When orthorhombic AlITe (space group Pnma) is calculated with HSE06 hybrid DFT, the magnetic moment per atom is 0.00 μB per atom.
We ran r2SCAN meta-GGA on orthorhombic Ca₂GaIr₂ (space group Immm) and found that its magnetic moment per atom is 0.00 μB per atom.
When spinel zinc gallate (space group Fd3̄m) is calculated with r2SCAN+U+rVV10, the magnetic moment per atom is 0.00 μB per atom.
When SmBiO4 (space group C2/c) is calculated with r2SCAN+rVV10 (remark: 4f moments left out), the magnetic moment per atom is 0.00 μB per atom.
We ran optB86b-vdW on tetragonal lutetium oxyiodide (LuOI) (space group P4/nmm) and found that its magnetic moment per atom is 0.00 μB per atom.
When orthorhombic MoN₂Ti (space group Pmmn) is calculated with r2SCAN meta-GGA, the magnetic moment per atom is 0.00 μB per atom.
When orthorhombic CuSn₂Sr (space group Cmcm) is calculated with r2SCAN meta-GGA, the magnetic moment per atom is 0.00 μB per atom.
We ran r2SCAN+rVV10 on Mg2In2Se4S (space group P-3m1) and found that its magnetic moment per atom is 0.00 μB per atom.
When monoclinic Ge₂O₆Ti (space group C2/c) is calculated with r2SCAN meta-GGA, the magnetic moment per atom is 0.00 μB per atom.
When Ti5Al11 (space group P4mm) is calculated with r2SCAN meta-GGA, the magnetic moment per atom is 0.00 μB per atom.
When orthorhombic CuF₃₂Hg₇Rb₁₆ (space group Pmmm) is calculated with r2SCAN0 (remark: the magnetic order is undecided), the magnetic moment per atom is 0.02 μB per atom.
We ran r2SCAN+rVV10 on monoclinic GeSc₆Se₅ (space group C2/m) and found that its magnetic moment per atom is 0.00 μB per atom.
We ran r2SCAN+rVV10 on triclinic ordered TeBrCl (space group P1) and found that its magnetic moment per atom is 0.00 μB per atom.
We ran vdW-DF3-opt2 on orthorhombic indium monosulfide and found that its magnetic moment per atom is 0.00 μB per atom.
When triclinic Cd₁₅CrN₃₂Si₁₆ (space group P1) is calculated with r2SCAN meta-GGA (remark: the magnetic order is undecided), the magnetic moment per atom is 0.06 μB per atom.
We ran r2SCAN meta-GGA on rhombohedral Ag₂BaGa (space group R3̄m) and found that its magnetic moment per atom is 0.00 μB per atom.